Relaxed structures from a DFT study of a Ga vacancy near the interface of SiO2 on the polar faces of GaN

They can include metastable forms and reference structures, such as a clean host or a free molecule. Learned potentials proposed many of the starting structures, and made any amorphous part.

A periodic cell (Ga78H6N75O73Si33, charge -2, net moment 1 μB), relaxed in r2SCAN:
265
Lattice="11.4786 0 0 -0.4415 11.4701 0 0.483 -0.349 25.1699" pbc="T T T"
N 2.29 8.867 0.414
N 8.451 7.224 0.494
N 4.584 11.131 0.586
N 9.371 4.2 0.677
N 6.24 4.898 0.723
N 3.211 5.749 0.696
N 0.104 6.497 0.697
N 5.402 8.029 0.666
N 1.877 0.481 0.829
N 0.997 3.486 0.834
N 10.699 9.584 0.804
N 7.712 10.373 0.817
N 10.304 1.208 0.89
N 7.189 1.944 0.875
N 4.099 2.741 0.946
Ga 4.061 9.364 1.215
Ga 8.006 5.451 1.262
Ga 1.867 7.078 1.258
Ga 10.245 7.756 1.254
Ga 7.188 8.568 1.323
Ga 1.016 10.109 1.317
Ga 6.75 0.133 1.381
Ga 3.708 0.902 1.351
Ga 8.965 2.451 1.435
Ga 2.751 4.012 1.431
Ga 11.11 4.757 1.361
Ga 4.987 6.22 1.363
Ga 0.553 1.722 1.5
Ga 5.869 3.203 1.515
Ga 9.444 10.906 1.488
N 8.048 5.511 3.233
N 1.88 7.063 3.223
N 10.237 7.794 3.225
N 4.075 9.336 3.193
N 6.739 0.141 3.321
N 3.664 0.911 3.314
N 11.132 4.74 3.307
N 4.974 6.273 3.291
N 7.177 8.554 3.257
N 1.004 10.09 3.264
N 0.569 1.696 3.409
N 8.938 2.456 3.375
N 5.855 3.208 3.418
N 2.752 3.993 3.353
N 9.404 10.864 3.397
Ga 3.199 5.79 3.938
Ga 0.103 6.543 3.909
Ga 8.492 7.278 3.938
Ga 5.399 8.072 3.924
Ga 2.333 8.832 3.928
Ga 1.9 0.394 3.97
Ga 10.272 1.184 4.03
Ga 7.176 1.917 4.013
Ga 4.072 2.699 4.007
Ga 0.987 3.493 4.002
Ga 9.36 4.258 3.97
Ga 6.306 5.014 3.974
Ga 10.724 9.557 3.953
Ga 7.619 10.333 3.972
Ga 4.531 11.097 3.959
N 1.883 0.396 5.908
N 7.16 1.937 5.937
N 4.067 2.716 5.945
N 0.987 3.478 5.924
N 9.358 4.258 5.909
N 6.298 5.018 5.904
N 3.21 5.78 5.866
N 0.109 6.536 5.865
N 8.491 7.283 5.873
N 5.409 8.074 5.867
N 2.327 8.836 5.86
N 10.723 9.569 5.891
N 7.615 10.344 5.897
N 4.534 11.113 5.893
N 10.271 1.177 5.961
Ga 8.925 2.465 6.548
Ga 11.134 4.749 6.538
Ga 4.977 6.312 6.537
Ga 1.893 7.056 6.504
Ga 6.739 0.138 6.57
Ga 3.646 0.904 6.564
Ga 0.58 1.683 6.571
Ga 5.849 3.242 6.57
Ga 2.743 4.02 6.566
Ga 8.038 5.533 6.602
Ga 10.241 7.802 6.555
Ga 7.168 8.561 6.62
Ga 4.097 9.327 6.618
Ga 1.001 10.087 6.573
Ga 9.381 10.827 6.561
N 4.924 6.054 8.436
N 1.91 7.05 8.423
N 6.75 0.156 8.51
N 3.626 0.953 8.501
N 0.589 1.683 8.518
N 8.911 2.468 8.468
N 5.843 3.246 8.513
N 2.702 4.033 8.501
N 11.131 4.724 8.474
N 10.265 7.79 8.498
N 7.288 8.583 8.475
N 3.989 9.421 8.481
N 0.958 10.111 8.529
N 9.405 10.844 8.494
N 8.03 5.516 8.559
Ga 10.249 1.178 9.023
Ga 0.152 6.533 9.011
Ga 7.155 1.941 9.139
Ga 4.041 2.756 9.07
Ga 9.363 4.235 9.139
Ga 2.332 8.824 9.105
Ga 4.526 11.105 9.091
Ga 1.899 0.395 9.195
Ga 0.966 3.468 9.184
Ga 3.187 5.811 9.212
Ga 8.441 7.326 9.202
Ga 10.707 9.562 9.179
Ga 7.617 10.287 9.16
Ga 6.287 5.011 9.287
N 10.226 1.185 10.904
N 0.219 6.518 10.886
N 3.986 2.76 10.959
N 2.373 8.791 11.045
N 7.127 1.945 11.089
N 9.354 4.206 11.072
N 3.233 5.765 11.129
N 7.73 10.353 11.116
N 4.538 11.129 11.075
N 0.903 3.426 11.196
N 8.514 7.271 11.204
N 10.796 9.508 11.225
N 1.923 0.399 11.264
N 6.222 4.954 11.285
Ga 4.198 9.248 11.336
Ga 11.107 4.832 11.619
Ga 10.343 7.638 11.595
N 5.489 8.036 11.642
Ga 6.782 0.127 11.682
Ga 3.754 1.012 11.674
Ga 0.438 1.57 11.672
Ga 8.916 2.418 11.674
Ga 5.725 3.116 11.73
Ga 9.514 10.896 11.677
Ga 2.717 4.003 11.803
Ga 8.026 5.459 11.79
Ga 1.907 7.022 11.784
Ga 7.245 8.614 11.948
Ga 1.126 10.015 11.88
Ga 4.925 6.289 12.042
O 10.724 5.91 13.127
O 10.928 0.295 13.203
O 4.902 2.061 13.214
H 2.666 3.933 13.33
H 1.698 6.961 13.295
O 6.704 -0.109 13.452
O 9.003 2.065 13.458
O 8.221 5.279 13.582
O 1.476 9.743 13.646
O 7.603 9.035 13.721
O 4.75 6.147 13.894
Si 9.842 0.958 14.272
Si 9.643 5.537 14.27
Si 7.124 10.41 14.417
Si 4.976 2.429 14.806
O 6.111 3.603 14.907
O 3.209 8.063 14.925
Si 2.402 9.466 14.915
O 8.483 11.229 14.87
O 3.538 10.636 14.967
O 10.095 4.253 15.127
Si 3.914 6.627 15.171
O 3.534 2.956 15.328
O 9.637 6.825 15.272
O 10.633 1.675 15.493
O 2.733 5.521 15.461
O 6.11 10.244 15.701
O 5.407 1.197 15.757
O 0.984 3.495 15.764
Si 10.901 3.184 16.008
Si 2.498 4.013 15.976
Si 4.741 11.071 15.961
O 7.383 5.822 16.06
Si 6.805 4.29 16.192
O 1.532 9.526 16.279
Si 8.539 6.927 16.435
O 4.778 6.766 16.594
O 8.186 8.499 16.679
O 7.921 3.274 16.768
O 10.495 9.866 16.867
O 5.648 4.418 17.331
Si 0.501 9.579 17.486
Si 9.014 9.637 17.493
O 4.245 10.787 17.484
O 10.373 3.275 17.563
O 2.689 4.015 17.566
O 8.101 10.958 17.716
Si 5.285 5.906 17.885
O 9.134 6.447 17.87
Si 8.832 3.173 18.108
O 0.524 8.168 18.311
O 0.929 10.789 18.503
O 6.618 6.408 18.719
O 8.555 1.798 18.9
Si 2.762 4.831 18.936
Si 4.863 -0.183 19.007
Si 7.996 0.291 19.028
O 4.088 5.769 18.964
O 9.365 9.169 19.015
O 8.385 4.352 19.142
Si 8.158 5.96 19.072
O 6.405 0.256 19.177
O 1.47 5.784 19.154
O 3.981 1.164 19.25
Si 1.007 7.276 19.576
Si 1.188 -0.162 20.035
O 2.86 3.649 20.017
O 3.994 10.055 20.002
O 2.296 8.003 20.229
O 1.656 1.365 20.294
Si 3.124 2.085 20.285
Si 9.435 10.086 20.354
O 8.129 11.031 20.369
O 10.674 11.119 20.425
O 8.623 6.631 20.46
O 11.261 7.094 20.647
Si 2.855 9.352 20.931
O 1.626 10.398 21.034
Si 9.805 7.353 21.299
O 9.551 8.945 21.477
O 3.987 2.174 21.643
O 5.346 0.021 22.332
O 3.239 8.927 22.457
Si 4.843 1.466 22.796
O 9.677 6.754 22.824
O 5.736 8.958 23.379
O 6.059 2.235 23.548
O 4.911 4.46 23.491
O 11.061 4.592 23.514
O 2.323 5.06 23.533
O 1.112 7.659 23.488
O 9.784 2.236 23.586
O 8.359 4.407 23.599
O 6.982 6.572 23.635
O 1.118 1.198 23.704
O 7.785 -0.243 23.771
O 4.286 6.906 23.774
O 8.33 8.65 23.794
Si 2.279 8.712 23.772
O 1.642 10.216 23.845
Ga 5.599 10.693 23.785
O 9.909 10.669 23.795
O 3.692 1.049 23.928
Ga 0.754 5.906 23.918
Si 8.534 7.066 23.932
Si 9.788 3.773 24.027
Ga 6.601 4.007 23.958
Ga 10.855 0.906 24.098
Si 3.773 5.385 24.076
Si 5.738 7.563 24.072
Si 2.307 0.292 24.245
Si 8.446 10.182 24.224
H 7.644 1.563 25.02
H 1.487 3.083 24.981
H 11.128 9.353 24.958
H 4.654 2.416 25.102

A periodic cell (Ga78H6N75O73Si33, charge -2, net moment 1 μB), relaxed in r2SCAN:
265
Lattice="11.4786 0 0 -0.4415 11.4701 0 0.483 -0.349 25.1699" pbc="T T T"
N 2.295 8.872 0.409
N 8.456 7.227 0.492
N 4.593 11.137 0.58
N 9.379 4.203 0.673
N 6.248 4.902 0.715
N 3.219 5.754 0.689
N 0.111 6.499 0.694
N 5.409 8.036 0.66
N 1.885 0.485 0.827
N 1.006 3.49 0.829
N 10.707 9.588 0.803
N 7.721 10.379 0.816
N 10.314 1.211 0.886
N 7.198 1.949 0.869
N 4.11 2.746 0.939
Ga 10.253 7.76 1.248
Ga 4.069 9.37 1.207
Ga 3.717 0.908 1.345
Ga 8.013 5.453 1.257
Ga 1.875 7.082 1.252
Ga 7.194 8.573 1.318
Ga 1.025 10.113 1.314
Ga 6.758 0.139 1.375
Ga 8.975 2.454 1.43
Ga 2.761 4.017 1.424
Ga 11.118 4.759 1.358
Ga 4.996 6.224 1.355
Ga 0.562 1.727 1.497
Ga 5.879 3.208 1.509
Ga 9.453 10.911 1.485
N 8.062 5.514 3.228
N 1.893 7.069 3.215
N 10.249 7.799 3.222
N 4.087 9.342 3.186
N 6.753 0.147 3.317
N 3.676 0.916 3.308
N 2.765 3.998 3.345
N 11.144 4.744 3.304
N 4.987 6.276 3.28
N 7.188 8.559 3.255
N 1.016 10.096 3.261
N 0.581 1.701 3.407
N 8.953 2.459 3.371
N 5.87 3.212 3.41
N 9.417 10.87 3.397
Ga 3.216 5.796 3.935
Ga 0.119 6.547 3.901
Ga 8.505 7.279 3.925
Ga 5.405 8.07 3.917
Ga 2.347 8.837 3.92
Ga 10.738 9.563 3.948
Ga 1.914 0.4 3.966
Ga 10.287 1.191 4.028
Ga 7.189 1.925 4.011
Ga 4.088 2.706 3.999
Ga 1.003 3.498 3.999
Ga 9.372 4.261 3.966
Ga 6.316 5.02 3.975
Ga 7.633 10.34 3.962
Ga 4.544 11.103 3.951
N 1.899 0.404 5.907
N 7.183 1.938 5.934
N 4.088 2.725 5.933
N 1.003 3.483 5.922
N 9.373 4.259 5.906
N 6.32 5.02 5.894
N 3.225 5.792 5.852
N 0.122 6.545 5.857
N 8.505 7.288 5.87
N 5.416 8.071 5.859
N 2.345 8.845 5.852
N 10.739 9.576 5.889
N 7.635 10.344 5.898
N 4.554 11.122 5.884
N 10.289 1.179 5.962
Ga 11.148 4.757 6.526
Ga 1.915 7.061 6.496
Ga 10.26 7.807 6.541
Ga 7.16 8.555 6.533
Ga 6.754 0.147 6.565
Ga 3.667 0.918 6.551
Ga 0.598 1.691 6.571
Ga 8.943 2.467 6.553
Ga 5.869 3.251 6.573
Ga 2.769 4.036 6.557
Ga 8.049 5.528 6.599
Ga 4.989 6.293 6.608
Ga 4.115 9.334 6.609
Ga 1.023 10.091 6.567
Ga 9.405 10.834 6.557
N 1.925 7.064 8.411
N 7.41 8.621 8.434
N 6.774 0.158 8.508
N 3.646 0.974 8.486
N 0.603 1.687 8.528
N 8.939 2.456 8.479
N 5.878 3.225 8.508
N 2.722 4.049 8.482
N 11.136 4.741 8.46
N 4.983 6.168 8.459
N 10.254 7.805 8.489
N 4.029 9.454 8.471
N 0.982 10.111 8.524
N 9.422 10.835 8.5
N 8.047 5.508 8.558
Ga 0.177 6.544 8.998
Ga 10.272 1.177 9.05
Ga 7.17 1.951 9.146
Ga 4.064 2.782 9.052
Ga 1.001 3.509 9.132
Ga 9.377 4.227 9.142
Ga 2.377 8.825 9.095
Ga 4.538 11.137 9.088
Ga 1.936 0.395 9.17
Ga 6.238 5.046 9.24
Ga 3.29 5.846 9.168
Ga 8.493 7.265 9.238
Ga 10.738 9.559 9.2
Ga 7.647 10.366 9.197
N 4.01 2.773 10.942
N 0.235 6.534 10.867
N 10.28 1.173 10.954
N 2.398 8.81 11.037
N 7.155 1.943 11.098
N 0.945 3.49 11.141
N 9.377 4.197 11.082
N 3.263 5.789 11.104
N 7.745 10.361 11.124
N 4.556 11.148 11.063
N 8.528 7.271 11.21
N 10.81 9.495 11.214
N 1.957 0.41 11.259
N 6.232 4.96 11.273
Ga 4.22 9.269 11.337
Ga 0.534 1.657 11.499
Ga 11.123 4.858 11.596
Ga 10.367 7.626 11.637
N 5.515 8.058 11.64
Ga 6.791 0.134 11.702
Ga 3.79 1.035 11.688
Ga 8.944 2.406 11.708
Ga 5.748 3.13 11.709
Ga 9.53 10.87 11.743
Ga 2.761 4.04 11.774
Ga 8.026 5.448 11.78
Ga 1.935 7.031 11.756
Ga 1.129 10.018 11.87
Ga 4.943 6.304 12.022
Ga 7.263 8.623 11.971
O 10.695 5.978 13.096
O 4.892 2.034 13.197
O 10.725 0.031 13.334
H 2.675 3.928 13.299
H 1.704 6.956 13.265
O 6.636 -0.181 13.452
O 8.951 1.993 13.474
O 8.218 5.274 13.574
O 1.437 9.707 13.633
O 7.634 9.048 13.739
O 4.739 6.174 13.88
Si 9.739 0.87 14.329
Si 9.641 5.542 14.255
Si 7.053 10.377 14.457
Si 4.962 2.396 14.792
O 6.09 3.579 14.888
O 3.169 8.053 14.945
Si 2.346 9.447 14.915
O 8.742 -0.201 15.036
O 10.133 4.231 15.048
O 3.453 10.644 14.979
Si 3.891 6.618 15.162
O 3.524 2.925 15.318
O 9.628 6.801 15.287
O 2.723 5.49 15.435
O 10.6 1.638 15.479
O 5.395 1.161 15.738
O 0.979 3.443 15.742
O 5.994 10.146 15.692
Si 10.888 3.15 15.967
Si 2.484 3.984 15.959
O 7.359 5.804 16.046
Si 4.675 11.043 15.962
Si 6.781 4.272 16.173
O 1.461 9.507 16.269
Si 8.513 6.906 16.433
O 4.751 6.743 16.59
O 7.905 3.26 16.74
O 8.147 8.474 16.672
O 10.436 9.872 16.878
O 5.625 4.395 17.314
O 10.352 3.273 17.519
Si 0.445 9.578 17.486
Si 8.954 9.621 17.493
O 4.194 10.791 17.494
O 2.663 4.002 17.552
O 8.013 10.916 17.732
Si 5.26 5.879 17.876
O 9.108 6.429 17.868
Si 8.817 3.154 18.079
O 0.476 8.169 18.314
O 0.89 10.788 18.498
O 6.593 6.376 18.714
O 8.545 1.775 18.869
Si 2.729 4.817 18.922
Si 4.822 -0.176 19.013
Si 7.951 0.283 19.032
O 4.066 5.74 18.959
O 9.312 9.151 19.014
O 8.368 4.325 19.124
O 1.443 5.782 19.129
Si 8.135 5.933 19.067
O 6.36 0.28 19.191
O 3.932 1.165 19.251
Si 0.978 7.27 19.565
Si 1.148 -0.176 20.034
O 2.805 3.64 20.012
O 3.962 10.058 20.004
O 2.272 7.992 20.215
O 1.616 1.35 20.311
Si 3.08 2.08 20.292
Si 9.39 10.072 20.35
O 8.089 11.026 20.373
O 10.634 11.101 20.419
O 8.603 6.6 20.458
O 11.239 7.083 20.643
Si 2.825 9.342 20.922
O 1.585 10.376 21.027
Si 9.781 7.338 21.29
O 9.514 8.928 21.469
O 3.959 2.174 21.641
O 5.346 0.029 22.322
O 3.224 8.918 22.443
Si 4.836 1.472 22.784
O 9.668 6.748 22.82
O 5.733 8.966 23.372
O 6.055 2.243 23.531
O 4.916 4.47 23.481
O 11.066 4.594 23.509
O 2.328 5.067 23.526
O 1.104 7.664 23.492
O 9.79 2.237 23.583
O 8.363 4.407 23.594
O 6.983 6.576 23.631
O 1.124 1.202 23.701
O 7.792 -0.239 23.768
O 4.288 6.914 23.769
Si 2.277 8.713 23.768
O 8.33 8.652 23.798
O 1.647 10.22 23.841
Ga 5.604 10.703 23.774
O 9.915 10.669 23.792
O 3.698 1.051 23.928
Ga 6.604 4.01 23.95
Ga 0.757 5.908 23.914
Si 8.533 7.069 23.931
Si 9.793 3.775 24.023
Ga 10.862 0.907 24.093
Si 3.778 5.392 24.069
Si 5.74 7.571 24.066
Si 2.313 0.295 24.243
Si 8.451 10.185 24.222
H 7.657 1.567 25.013
H 1.495 3.086 24.976
H 11.136 9.357 24.957
H 4.666 2.419 25.094

A periodic cell (Ga78H6N75O73Si33, charge +2, net moment 1 μB), relaxed in r2SCAN:
265
Lattice="11.4786 0 0 -0.4415 11.4701 0 0.483 -0.349 25.1699" pbc="T T T"
N 2.279 8.865 0.424
N 8.445 7.213 0.508
N 4.578 11.134 0.591
N 9.367 4.193 0.705
N 6.233 4.896 0.747
N 3.204 5.754 0.715
N 0.1 6.496 0.71
N 5.394 8.026 0.679
N 1.866 0.478 0.843
N 0.993 3.486 0.849
N 10.687 9.577 0.824
N 7.705 10.366 0.844
N 10.296 1.202 0.906
N 7.18 1.94 0.899
N 4.09 2.747 0.963
Ga 8 5.443 1.244
Ga 1.86 7.081 1.24
Ga 10.236 7.748 1.233
Ga 4.048 9.369 1.171
Ga 3.698 0.904 1.314
Ga 11.106 4.756 1.349
Ga 4.98 6.218 1.349
Ga 7.184 8.56 1.297
Ga 1.006 10.108 1.293
Ga 6.741 0.125 1.362
Ga 8.96 2.443 1.427
Ga 2.743 4.018 1.425
Ga 0.544 1.721 1.488
Ga 5.862 3.199 1.512
Ga 9.436 10.905 1.483
N 1.878 7.063 3.248
N 10.232 7.789 3.241
N 4.052 9.35 3.189
N 6.73 0.133 3.345
N 3.65 0.918 3.318
N 11.13 4.74 3.323
N 8.047 5.502 3.251
N 4.969 6.276 3.311
N 7.166 8.546 3.274
N 0.989 10.093 3.27
N 0.557 1.699 3.42
N 8.93 2.447 3.395
N 5.849 3.204 3.438
N 2.747 4.002 3.371
N 9.389 10.858 3.421
Ga 5.368 8.09 3.844
Ga 1.886 0.398 3.941
Ga 9.362 4.247 3.949
Ga 6.305 5.008 3.943
Ga 3.197 5.792 3.925
Ga 0.102 6.538 3.887
Ga 8.491 7.265 3.9
Ga 2.315 8.841 3.89
Ga 10.716 9.555 3.927
Ga 7.61 10.325 3.947
Ga 4.511 11.106 3.917
Ga 10.267 1.18 4.014
Ga 7.17 1.911 3.998
Ga 4.061 2.699 3.983
Ga 0.983 3.491 3.987
N 1.866 0.402 5.906
N 4.06 2.722 5.95
N 0.995 3.481 5.934
N 9.363 4.242 5.92
N 6.299 5.019 5.918
N 3.239 5.796 5.91
N 0.117 6.537 5.886
N 8.481 7.269 5.891
N 5.343 8.125 5.852
N 2.3 8.857 5.873
N 10.71 9.563 5.895
N 7.594 10.301 5.944
N 4.506 11.129 5.904
N 10.259 1.157 5.978
N 7.148 1.917 5.954
Ga 5.012 6.333 6.442
Ga 7.123 8.507 6.449
Ga 6.718 0.125 6.547
Ga 3.611 0.93 6.538
Ga 8.919 2.447 6.528
Ga 5.838 3.23 6.534
Ga 11.142 4.742 6.52
Ga 1.898 7.066 6.482
Ga 10.249 7.799 6.513
Ga 4.026 9.384 6.54
Ga 9.377 10.811 6.537
Ga 0.57 1.69 6.551
Ga 2.747 4.023 6.551
Ga 8.052 5.499 6.572
Ga 0.967 10.112 6.554
N 1.992 7.12 8.423
N 6.682 0.065 8.516
N 3.608 0.932 8.495
N 0.575 1.691 8.517
N 8.887 2.427 8.466
N 5.83 3.258 8.502
N 2.758 4.088 8.507
N 11.153 4.736 8.473
N 5.241 6.625 8.494
N 10.229 7.799 8.486
N 6.867 8.303 8.496
N 0.974 10.118 8.538
N 9.349 10.749 8.501
N 8.041 5.482 8.562
Ga 10.239 1.144 9.01
Ga 0.189 6.544 8.994
N 5.835 7.665 9.049
Ga 7.13 1.905 9.132
Ga 4.039 2.742 9.078
Ga 9.408 4.174 9.135
Ga 2.418 8.917 9.069
Ga 4.424 11.039 9.068
Ga 1.873 0.422 9.219
Ga 0.986 3.478 9.191
Ga 3.218 5.852 9.223
Ga 10.727 9.539 9.225
Ga 7.59 10.322 9.212
Ga 6.373 4.9 9.335
Ga 8.588 7.17 9.271
N 10.229 1.156 10.885
N 0.254 6.518 10.855
N 3.993 2.749 10.958
N 2.422 8.805 11.017
N 7.123 1.921 11.073
N 9.373 4.191 11.068
N 3.285 5.776 11.109
N 7.732 10.313 11.12
N 4.53 11.115 11.062
N 0.913 3.425 11.213
N 8.529 7.254 11.195
N 1.924 0.405 11.27
N 6.235 4.929 11.287
N 10.803 9.471 11.256
Ga 4.152 9.322 11.533
Ga 11.125 4.841 11.615
Ga 6.785 0.123 11.7
Ga 3.745 1.024 11.729
Ga 0.425 1.561 11.719
Ga 8.924 2.393 11.663
Ga 10.39 7.584 11.715
N 5.501 8.038 11.733
Ga 9.545 10.89 11.701
Ga 5.722 3.072 11.769
Ga 2.73 3.991 11.803
Ga 8.047 5.424 11.81
Ga 1.929 7.024 11.755
Ga 1.124 10.031 11.892
Ga 7.332 8.601 12
Ga 4.929 6.206 12.088
O 10.642 6.067 13.048
O 10.952 0.333 13.185
O 4.908 2.011 13.208
H 2.765 4.009 13.325
H 1.729 6.969 13.264
O 8.937 2.005 13.424
O 6.196 11.191 13.418
O 8.213 5.311 13.583
O 1.552 9.738 13.61
O 7.588 8.945 13.761
O 4.822 6.227 13.897
Si 9.825 0.956 14.269
Si 9.638 5.59 14.271
Si 7.109 10.347 14.449
Si 4.989 2.417 14.824
O 8.487 11.178 14.78
O 6.102 3.615 14.86
O 10.203 4.252 14.94
O 3.213 8.058 14.877
Si 2.422 9.473 14.938
O 3.57 10.63 14.965
Si 3.932 6.642 15.193
O 3.538 2.928 15.309
O 9.655 6.832 15.295
O 2.786 5.49 15.382
O 10.603 1.696 15.463
O 5.46 1.183 15.736
O 1.014 3.477 15.707
O 6.115 10.223 15.728
Si 10.923 3.212 15.953
Si 2.517 4.004 15.97
O 7.39 5.843 16.021
Si 4.75 11.068 15.999
Si 6.802 4.314 16.162
O 1.529 9.533 16.265
Si 8.535 6.943 16.455
O 4.78 6.79 16.594
O 7.933 3.301 16.701
O 8.196 8.517 16.661
O 10.507 9.863 16.853
O 5.634 4.438 17.282
O 10.369 3.363 17.477
O 2.682 4.056 17.549
Si 0.505 9.579 17.497
Si 9.033 9.641 17.5
O 4.231 10.809 17.5
O 8.121 10.963 17.684
Si 5.285 5.913 17.891
O 9.133 6.458 17.874
Si 8.838 3.198 18.057
O 0.538 8.159 18.293
O 0.935 10.785 18.51
O 6.624 6.41 18.7
O 8.596 1.808 18.821
Si 2.759 4.845 18.944
Si 4.886 -0.172 19.036
Si 8.022 0.31 18.995
O 4.088 5.779 18.958
O 9.382 9.174 19.016
O 6.43 0.278 19.14
O 8.374 4.351 19.105
Si 8.159 5.959 19.076
O 1.47 5.794 19.173
O 4.002 1.164 19.299
Si 1.009 7.29 19.583
Si 1.201 -0.153 20.042
O 2.876 3.653 20.004
O 4.039 10.046 20.011
O 2.292 8.028 20.233
O 1.643 1.385 20.279
Si 3.115 2.092 20.302
O 8.152 11.065 20.342
Si 9.438 10.093 20.36
O 8.622 6.614 20.469
O 10.7 11.092 20.46
O 11.256 7.13 20.65
Si 2.877 9.367 20.928
O 1.678 10.445 21.042
Si 9.796 7.363 21.297
O 9.498 8.947 21.487
O 3.937 2.194 21.691
O 5.349 0.049 22.314
O 3.239 8.938 22.466
Si 4.826 1.478 22.806
O 9.682 6.754 22.829
O 5.729 8.963 23.399
O 4.907 4.464 23.512
O 11.063 4.571 23.548
O 1.099 7.654 23.501
O 6.041 2.235 23.588
O 9.744 2.222 23.631
O 8.358 4.431 23.645
O 2.311 5.047 23.562
O 6.97 6.561 23.645
O 1.11 1.21 23.733
Ga 5.601 10.705 23.748
O 7.786 -0.24 23.808
O 4.271 6.911 23.792
O 8.313 8.633 23.835
Si 2.265 8.712 23.755
O 9.912 10.65 23.833
Ga 6.596 4.005 23.948
Ga 0.743 5.904 23.901
Si 8.528 7.045 23.924
O 1.611 10.206 23.87
O 3.701 1.017 23.96
Si 9.781 3.765 24.042
Ga 10.845 0.897 24.086
Si 3.764 5.387 24.077
Si 5.731 7.559 24.067
Si 2.296 0.286 24.245
Si 8.441 10.169 24.233
H 7.635 1.562 25.041
H 1.485 3.085 24.994
H 11.109 9.352 24.976
H 4.658 2.432 25.117
